{"compound": "H₂* on Ir(111) with C5H5 preadsorbed at 2.5 nm⁻²", "system": "supercell area of 1.61 nm²", "method": "rev-vdW-DF2", "H–H bond length in the adsorbate [angstrom]": 0.76}